Calculated properties

| formula | space group | system | method | remark | lowest zone-center optical phonon frequency (negative if imaginary) [cm-1] |
|---|---|---|---|---|---|
| YAlSe₃ | Pm-3m, No. 221 | at a pressure of 2.5 GPa | GGA-PBEsol | doubtful | -122.4 |
| Y₂CuS₄ | I4/mmm, No. 139 | - | GGA-PBE | - | -96.43 |
| ZrVSi₂ | Pmmm, No. 47 | at the lattice parameters of TiVSi₂ | GGA-PBE | - | -86.49 |
| MgZn₃S₃Te | P3m1, No. 156 | +3% strain along the [11-20] axis, no transverse cell relaxation | GGA-PBEsol | - | 42.89 |
| CsHgSb | P6₃/mmc, No. 194 | - | GGA-PBE | - | 23.92 |
| SnS | Pnma | -2% uniaxial strain along [001] | GGA-PBEsol | - | 35.97 |
| cubic perovskite lead metastannate | Pm-3m, No. 221 | at the lattice parameters of CaSnO₃ | PET-OMat-S (machine-learned potential) | - | -106.3 |
| NbSiC₂ | P3m1, No. 156 | - | PET-OMat-S (machine-learned potential) | - | 31.70 |
| CdSn5O6 | Cm | - | MACE-MPA-0+D3(BJ) (machine-learned potential) | - | 44.11 |
| Sc2GaN3 | Immm | - | GGA-PBEsol | doubtful | 98.75 |
| HfSe2 | - | sheet, +0.8% uniaxial strain in its plane, at right angles to a shortest lattice vector | MACE-MPA-0 (machine-learned potential) | - | 109.3 |
| ordered PbTe₀.₅S₀.₅ | R-3m, No. 166 | - | GGA-PBE | - | 19.02 |
| SnF₂Br₂ | Cmmm, No. 65 | +2.4% equibiaxial strain in (010), other strain components zero | rVV10 | - | 43.13 |
| Hf₂VTiO₈ | P-4m2, No. 115 | - | PET-OMat-S (machine-learned potential) | - | -141.2 |
| GaAl₄PAs₄ | R3m, No. 160 | - | GGA-PBE | - | 49.58 |
| Ti₂MnOs | Fm-3m, No. 225 | at a pressure of 3 GPa | GGA-PBE | - | 204.6 |
| SrP₂ | I4/mmm, No. 139 | - | r²SCAN | - | 144.8 |
| Rb₂LiRhBr₆ | P-3m1, No. 164 | - | PET-MAD-S 1.6 (machine-learned potential) | - | 23.67 |
| γ-titanium monohydride | P4₂/mmc, No. 131 | under biaxial strain of -1.5% in the (001) plane | PET-OMAD-S (machine-learned potential) | - | 194.3 |
| Ag2CdPb | Pmm2 | - | SevenNet-l3i5 (machine-learned potential) | - | 40.09 |
| SnTa₄C₃Ge₂ | P3m1, No. 156 | - | PET-MAD-S 1.6 (machine-learned potential) | doubtful: it relaxed to a cell whose proportions differ from the given one's by over 8% | 24.98 |
| Sc2InN3 | I4/mmm | - | GGA-PBEsol | - | 133.2 |
| In₂GaNAs₂ | P3m1, No. 156 | - | r²SCAN | - | 28.31 |
| tin(IV) selenide | - | isolated sheet, biaxial in-plane strain ε = +2.4% | r²SCAN | - | 110.7 |